With BEEF-vdW, we obtain for Mn2Mo2Cr3Ru (space group Pmmm) (remark: doubtful) a near-Fermi-level density of states (DOS, window half-width ≈ 0.2 eV) of 0.964 states/eV per atom, a near-EF spin polarization of 54.31 % and a highest spin moment of any atom of 2.918 μB.

With TASK, we obtain for YClAt2 (space group R3m) a directional harmonic mean hole mass ⟨1/mh*⟩⁻¹ of 0.672 m_e.